Calculated properties

According to scalar-relativistic Hartree-Fock, a pair of neutral I and Au atoms in vacuum (lowest-energy state found, with respect to the isolated atoms) (remark: not checked against measurements) has an interaction potential at an internuclear distance of 1.5 Å of 38.76 eV, an interaction potential at an internuclear distance of 1.6 Å of 24.75 eV, an interaction potential at an internuclear distance of 1.8 Å of 9.346 eV, an interaction potential at an internuclear distance of 2 Å of 2.582 eV, an interaction potential at an internuclear distance of 2.2 Å of -0.257 eV and an interaction potential at an internuclear distance of 2.4 Å of -1.279 eV.
According to scalar-relativistic ωB97M-V, a pair of neutral Ag and Sn atoms in vacuum (lowest-energy state found, with respect to the isolated atoms) (remark: not checked against measurements) has an interaction potential at an internuclear distance of 0.35 Å of 8936.8 eV, an interaction potential at an internuclear distance of 0.4 Å of 6175.3 eV, an interaction potential at an internuclear distance of 0.45 Å of 4469.9 eV, an interaction potential at an internuclear distance of 0.5 Å of 3332.2 eV, an interaction potential at an internuclear distance of 0.6 Å of 1899.0 eV and an interaction potential at an internuclear distance of 0.7 Å of 1091.4 eV.
At the scalar-relativistic LDA level, an isolated pair of neutral Nb and Tl atoms (lowest electronic state found, relative to the separate atoms) (remark: not checked against measurements; lacks spin-orbit coupling, which matters here) shows an interaction potential at an internuclear distance of 1.1 Å of 178.3 eV, an interaction potential at an internuclear distance of 1.2 Å of 117.1 eV, an interaction potential at an internuclear distance of 1.3 Å of 78.01 eV, an interaction potential at an internuclear distance of 1.4 Å of 51.94 eV, an interaction potential at an internuclear distance of 1.5 Å of 34.46 eV and an interaction potential at an internuclear distance of 1.6 Å of 22.63 eV.
According to scalar-relativistic PBE0, a pair of neutral O and La atoms in vacuum (lowest-energy state found, with respect to the isolated atoms) (remark: not checked against measurements) has an interaction potential at an internuclear distance of 1.2 Å of 13.21 eV, an interaction potential at an internuclear distance of 1.3 Å of 3.526 eV, an interaction potential at an internuclear distance of 1.4 Å of -2.115 eV and an interaction potential at an internuclear distance of 1.5 Å of -5.359 eV.
At the scalar-relativistic r2SCAN level, a pair of neutral C and Mo atoms in vacuum (lowest-energy state found, with respect to the isolated atoms) (remark: not checked against measurements) shows an interaction potential at an internuclear distance of 1.5 Å of -3.802 eV.
According to scalar-relativistic Hartree-Fock, a pair of neutral Kr and Pt atoms in vacuum (lowest-energy state found, with respect to the isolated atoms) (remark: not checked against measurements) has an interaction potential at an internuclear distance of 0.8 Å of 612.2 eV, an interaction potential at an internuclear distance of 0.9 Å of 377.2 eV and an interaction potential at an internuclear distance of 1 Å of 234.2 eV.
According to scalar-relativistic ωB97M-V, a pair of neutral Si and Pd atoms in vacuum (lowest-energy state found, with respect to the isolated atoms) (remark: not checked against measurements) has an interaction potential at an internuclear distance of 1.8 Å of -1.412 eV and an interaction potential at an internuclear distance of 2 Å of -2.575 eV.
According to scalar-relativistic Hartree-Fock, a pair of neutral He and Te atoms in vacuum (lowest-energy state found, with respect to the isolated atoms) (remark: not checked against measurements) has an interaction potential at an internuclear distance of 0.1 Å of 6965.7 eV, an interaction potential at an internuclear distance of 0.125 Å of 4814.1 eV, an interaction potential at an internuclear distance of 0.15 Å of 3516.6 eV, an interaction potential at an internuclear distance of 0.2 Å of 2101.6 eV, an interaction potential at an internuclear distance of 0.25 Å of 1357.5 eV and an interaction potential at an internuclear distance of 0.3 Å of 908.0 eV.
According to scalar-relativistic Hartree-Fock, a pair of neutral Na and Zn atoms in vacuum (lowest-energy state found, with respect to the isolated atoms) (remark: not checked against measurements) has an interaction potential at an internuclear distance of 1.6 Å of 6.519 eV, an interaction potential at an internuclear distance of 1.8 Å of 3.886 eV, an interaction potential at an internuclear distance of 2 Å of 2.353 eV, an interaction potential at an internuclear distance of 2.2 Å of 1.416 eV, an interaction potential at an internuclear distance of 2.4 Å of 0.843 eV and an interaction potential at an internuclear distance of 2.6 Å of 0.499 eV.
At the scalar-relativistic r2SCAN level, an isolated pair of neutral Se atoms (lowest electronic state found, relative to the separate atoms) (remark: not checked against measurements) shows an interaction potential at an internuclear distance of 1.2 Å of 55.49 eV, an interaction potential at an internuclear distance of 1.3 Å of 34.91 eV, an interaction potential at an internuclear distance of 1.4 Å of 20.96 eV, an interaction potential at an internuclear distance of 1.5 Å of 11.60 eV, an interaction potential at an internuclear distance of 1.6 Å of 5.395 eV and an interaction potential at an internuclear distance of 1.8 Å of -1.141 eV.
At the scalar-relativistic PBE0 level, an isolated pair of neutral Kr and Pb atoms (lowest electronic state found, relative to the separate atoms) (remark: not checked against measurements; lacks spin-orbit coupling, which matters here) shows an interaction potential at an internuclear distance of 1.8 Å of 13.36 eV, an interaction potential at an internuclear distance of 2 Å of 6.523 eV, an interaction potential at an internuclear distance of 2.2 Å of 3.108 eV, an interaction potential at an internuclear distance of 2.4 Å of 1.408 eV, an interaction potential at an internuclear distance of 2.6 Å of 0.580 eV and an interaction potential at an internuclear distance of 2.8 Å of 0.196 eV.
At the scalar-relativistic Hartree-Fock level, a pair of neutral Sc and Hg atoms in vacuum (lowest-energy state found, with respect to the isolated atoms) (remark: not checked against measurements) shows an interaction potential at an internuclear distance of 2.2 Å of 3.102 eV, an interaction potential at an internuclear distance of 2.4 Å of 1.838 eV, an interaction potential at an internuclear distance of 2.6 Å of 1.171 eV and an interaction potential at an internuclear distance of 2.8 Å of 0.700 eV.
At the scalar-relativistic PBE0 level, a pair of neutral Br and Sn atoms in vacuum (lowest-energy state found, with respect to the isolated atoms) (remark: not checked against measurements) shows an interaction potential at an internuclear distance of 2.2 Å of -2.740 eV.
At the scalar-relativistic MP2 level, a pair of neutral Al and Ti atoms in vacuum (lowest-energy state found, with respect to the isolated atoms) (remark: not checked against measurements) shows an interaction potential at an internuclear distance of 1.2 Å of 28.71 eV, an interaction potential at an internuclear distance of 1.3 Å of 18.59 eV, an interaction potential at an internuclear distance of 1.4 Å of 12.26 eV, an interaction potential at an internuclear distance of 1.5 Å of 8.210 eV, an interaction potential at an internuclear distance of 1.6 Å of 5.295 eV and an interaction potential at an internuclear distance of 1.8 Å of 1.763 eV.
At the scalar-relativistic PBE0 level, a pair of neutral Ag and W atoms in vacuum (lowest-energy state found, with respect to the isolated atoms) (remark: not checked against measurements; lacks spin-orbit coupling, which matters here) shows an interaction potential at an internuclear distance of 1.8 Å of 6.574 eV, an interaction potential at an internuclear distance of 2 Å of 1.872 eV, an interaction potential at an internuclear distance of 2.2 Å of -0.247 eV and an interaction potential at an internuclear distance of 2.4 Å of -1.120 eV.
At the scalar-relativistic Hartree-Fock level, a pair of neutral Si and Ag atoms in vacuum (lowest-energy state found, with respect to the isolated atoms) (remark: not checked against measurements) shows an interaction potential at an internuclear distance of 1.1 Å of 64.41 eV, an interaction potential at an internuclear distance of 1.2 Å of 40.69 eV, an interaction potential at an internuclear distance of 1.3 Å of 26.14 eV, an interaction potential at an internuclear distance of 1.4 Å of 16.98 eV, an interaction potential at an internuclear distance of 1.5 Å of 11.07 eV and an interaction potential at an internuclear distance of 1.6 Å of 7.158 eV.
According to scalar-relativistic Hartree-Fock, an isolated pair of neutral Hf and Re atoms (lowest electronic state found, relative to the separate atoms) (remark: not checked against measurements; lacks spin-orbit coupling, which matters here) has an interaction potential at an internuclear distance of 1.1 Å of 160.0 eV, an interaction potential at an internuclear distance of 1.2 Å of 97.79 eV, an interaction potential at an internuclear distance of 1.3 Å of 60.01 eV, an interaction potential at an internuclear distance of 1.4 Å of 36.88 eV, an interaction potential at an internuclear distance of 1.5 Å of 22.88 eV and an interaction potential at an internuclear distance of 1.6 Å of 14.60 eV.
According to scalar-relativistic Hartree-Fock, a pair of neutral H and Zr atoms in vacuum (lowest-energy state found, with respect to the isolated atoms) (remark: not checked against measurements) has an interaction potential at an internuclear distance of 0.25 Å of 530.4 eV, an interaction potential at an internuclear distance of 0.3 Å of 367.3 eV, an interaction potential at an internuclear distance of 0.35 Å of 266.6 eV, an interaction potential at an internuclear distance of 0.4 Å of 198.4 eV, an interaction potential at an internuclear distance of 0.45 Å of 149.5 eV and an interaction potential at an internuclear distance of 0.5 Å of 113.2 eV.
According to scalar-relativistic ωB97M-V, a pair of neutral Fe and Cu atoms in vacuum (lowest-energy state found, with respect to the isolated atoms) (remark: not checked against measurements) has an interaction potential at an internuclear distance of 2 Å of -0.543 eV.
According to scalar-relativistic Hartree-Fock, a pair of neutral Rb and Hf atoms in vacuum (lowest-energy state found, with respect to the isolated atoms) (remark: not checked against measurements; lacks spin-orbit coupling, which matters here) has an interaction potential at an internuclear distance of 1.1 Å of 152.3 eV, an interaction potential at an internuclear distance of 1.2 Å of 103.1 eV, an interaction potential at an internuclear distance of 1.3 Å of 70.80 eV, an interaction potential at an internuclear distance of 1.4 Å of 49.60 eV, an interaction potential at an internuclear distance of 1.5 Å of 35.32 eV and an interaction potential at an internuclear distance of 1.6 Å of 25.28 eV.
According to scalar-relativistic r2SCAN, a pair of neutral Ni and Pb atoms in vacuum (lowest-energy state found, with respect to the isolated atoms) (remark: not checked against measurements) has an interaction potential at an internuclear distance of 0.8 Å of 491.8 eV and an interaction potential at an internuclear distance of 0.9 Å of 303.6 eV.
According to scalar-relativistic Hartree-Fock, an isolated pair of neutral Sc and Bi atoms (lowest electronic state found, relative to the separate atoms) (remark: not checked against measurements) has an interaction potential at an internuclear distance of 0.7 Å of 784.9 eV, an interaction potential at an internuclear distance of 0.8 Å of 482.5 eV, an interaction potential at an internuclear distance of 0.9 Å of 310.7 eV and an interaction potential at an internuclear distance of 1 Å of 207.6 eV.
According to scalar-relativistic Hartree-Fock, an isolated pair of neutral Tc and Ir atoms (lowest electronic state found, relative to the separate atoms) (remark: not checked against measurements) has an interaction potential at an internuclear distance of 0.35 Å of 11011.6 eV, an interaction potential at an internuclear distance of 0.4 Å of 7552.8 eV, an interaction potential at an internuclear distance of 0.45 Å of 5249.2 eV, an interaction potential at an internuclear distance of 0.5 Å of 3714.6 eV, an interaction potential at an internuclear distance of 0.6 Å of 2006.7 eV and an interaction potential at an internuclear distance of 0.7 Å of 1156.4 eV.
At the scalar-relativistic ωB97M-V level, a pair of neutral Na and Rb atoms in vacuum (lowest-energy state found, with respect to the isolated atoms) (remark: not checked against measurements) shows an interaction potential at an internuclear distance of 3 Å of -0.493 eV.
According to scalar-relativistic MP2, a pair of neutral Sb and Pt atoms in vacuum (lowest-energy state found, with respect to the isolated atoms) (remark: not checked against measurements; lacks spin-orbit coupling, which matters here) has an interaction potential at an internuclear distance of 2 Å of -1.664 eV and an interaction potential at an internuclear distance of 2.2 Å of -3.346 eV.
According to scalar-relativistic LDA, an isolated pair of neutral As and Nb atoms (lowest electronic state found, relative to the separate atoms) (remark: not checked against measurements) has an interaction potential at an internuclear distance of 0.7 Å of 630.4 eV, an interaction potential at an internuclear distance of 0.8 Å of 381.7 eV, an interaction potential at an internuclear distance of 0.9 Å of 241.4 eV, an interaction potential at an internuclear distance of 1 Å of 155.4 eV, an interaction potential at an internuclear distance of 1.1 Å of 100.4 eV and an interaction potential at an internuclear distance of 1.2 Å of 64.62 eV.
According to scalar-relativistic ωB97M-V, an isolated pair of neutral Ni and Zr atoms (lowest electronic state found, relative to the separate atoms) (remark: not checked against measurements) has an interaction potential at an internuclear distance of 0.6 Å of 995.9 eV, an interaction potential at an internuclear distance of 0.7 Å of 538.4 eV, an interaction potential at an internuclear distance of 0.8 Å of 299.5 eV, an interaction potential at an internuclear distance of 0.9 Å of 173.6 eV, an interaction potential at an internuclear distance of 1 Å of 103.6 eV and an interaction potential at an internuclear distance of 1.1 Å of 62.33 eV.
At the scalar-relativistic LDA level, a pair of neutral Se and In atoms in vacuum (lowest-energy state found, with respect to the isolated atoms) (remark: not checked against measurements) shows an interaction potential at an internuclear distance of 1.4 Å of 28.62 eV, an interaction potential at an internuclear distance of 1.5 Å of 17.30 eV, an interaction potential at an internuclear distance of 1.6 Å of 9.704 eV, an interaction potential at an internuclear distance of 1.8 Å of 1.213 eV, an interaction potential at an internuclear distance of 2 Å of -2.387 eV and an interaction potential at an internuclear distance of 2.2 Å of -3.655 eV.
At the scalar-relativistic Hartree-Fock level, an isolated pair of neutral Sr and Pt atoms (lowest electronic state found, relative to the separate atoms) (remark: not checked against measurements) shows an interaction potential at an internuclear distance of 0.8 Å of 645.6 eV, an interaction potential at an internuclear distance of 0.9 Å of 392.9 eV and an interaction potential at an internuclear distance of 1 Å of 241.7 eV.
At the scalar-relativistic LDA level, a pair of neutral Tc and I atoms in vacuum (lowest-energy state found, with respect to the isolated atoms) (remark: not checked against measurements) shows an interaction potential at an internuclear distance of 2.4 Å of -3.720 eV.
According to scalar-relativistic MP2, a pair of neutral Tc and Pd atoms in vacuum (lowest-energy state found, with respect to the isolated atoms) (remark: not checked against measurements) has an interaction potential at an internuclear distance of 1.5 Å of 15.10 eV.
At the scalar-relativistic CCSD(T) level, a pair of neutral Cs and Tl atoms in vacuum (lowest-energy state found, with respect to the isolated atoms) (remark: not checked against measurements; lacks spin-orbit coupling, which matters here) shows an interaction potential at an internuclear distance of 2 Å of 10.09 eV, an interaction potential at an internuclear distance of 2.2 Å of 5.202 eV, an interaction potential at an internuclear distance of 2.4 Å of 2.559 eV, an interaction potential at an internuclear distance of 2.6 Å of 1.125 eV, an interaction potential at an internuclear distance of 2.8 Å of 0.373 eV and an interaction potential at an internuclear distance of 3 Å of 0.013 eV.